Computed values

r²SCAN run on Sb2AsS2 (C2/m) finished: Frohlich parameter (hole) = 0.95, electron Fröhlich coupling constant = 0.84
r²SCAN run on Mg₂OS (Pmmn) finished: Frohlich parameter (hole) = 3.5, electron Fröhlich coupling constant = 2.0
r²SCAN run on ordered MoSe₀.₅S₁.₅ (P3m1) finished: Frohlich parameter (hole) = 0.019, electron Fröhlich coupling constant = 0.020
r²SCAN run on ZnAl2Te2Se2 (C2) finished: Frohlich parameter (hole) = 0.74, electron Fröhlich coupling constant = 0.44
r²SCAN run on SnAg₂GeS₄ (Pmn2₁) finished: Frohlich parameter (hole) = 1.1, electron Fröhlich coupling constant = 1.1
r²SCAN run on BeHg₃Te₄ (I4̄2m) finished: Frohlich parameter (hole) = 0.61, electron Fröhlich coupling constant = 0.24
r²SCAN run on In₂CaP₂ (P6₃/mmc) finished: Frohlich parameter (hole) = 0.40, electron Fröhlich coupling constant = 0.39
r²SCAN run on ordered Ge₀.₂₅Si₀.₇₅ (P4̄m2) finished: Frohlich parameter (hole) = 0.00037, electron Fröhlich coupling constant = 0.00039
r²SCAN run on InSbS₃ (Pnma) finished: Frohlich parameter (hole) = 2.0, electron Fröhlich coupling constant = 1.5
r²SCAN run on Sc₂Se₃ (Fddd) finished: Frohlich parameter (hole) = 0.95, electron Fröhlich coupling constant = 0.98
r²SCAN run on ZnCu₂SiTe₂S₂ (C2) finished: Frohlich parameter (hole) = 0.49, electron Fröhlich coupling constant = 0.21
r²SCAN run on Al₂Ag₂Te₃Se (C2) finished: Frohlich parameter (hole) = 0.44, electron Fröhlich coupling constant = 0.25
r²SCAN run on Zn₂SrO₃ (Immm) finished: Frohlich parameter (hole) = 4.0, electron Fröhlich coupling constant = 1.7
r²SCAN run on BaTe₂ (I4/mcm) finished: Frohlich parameter (hole) = 0.95, electron Fröhlich coupling constant = 1.0
r²SCAN run on SrCu2O2 (I41/amd) finished: Frohlich parameter (hole) = 2.7, electron Fröhlich coupling constant = 1.3
r²SCAN run on Al₃CuAs₂Se₂ (P4̄m2) finished: Frohlich parameter (hole) = 0.47, electron Fröhlich coupling constant = 0.38
r²SCAN run on luzonite-type In₀.₂₅Ga₀.₇₅P (P4̄3m) finished: Frohlich parameter (hole) = 0.25, electron Fröhlich coupling constant = 0.14
r²SCAN run on Ir₂ZnS₄ (Fd3̄m) finished: Frohlich parameter (hole) = 0.28, electron Fröhlich coupling constant = 0.15
r²SCAN run on Al₂ZnGeN₄ (I4̄2m) finished: Frohlich parameter (hole) = 1.3, electron Fröhlich coupling constant = 0.58
r²SCAN run on ordered Mg₀.₁₂₅Cd₀.₈₇₅Te (F4̄3m) finished: Frohlich parameter (hole) = 0.80, electron Fröhlich coupling constant = 0.34
r²SCAN run on beta-NaFeO2-type MgSiN₂ finished: Frohlich parameter (hole) = 1.9, electron Fröhlich coupling constant = 0.87
r²SCAN run on ordered Cd₀.₈₇₅Zn₀.₁₂₅Te (F4̄3m) finished: Frohlich parameter (hole) = 0.71, electron Fröhlich coupling constant = 0.29
r²SCAN run on AgCsSe₄ (P2₁2₁2₁) finished: Frohlich parameter (hole) = 2.2, electron Fröhlich coupling constant = 1.7
r²SCAN run on CdAs2 (I4122) finished: Frohlich parameter (hole) = 0.37, electron Fröhlich coupling constant = 0.41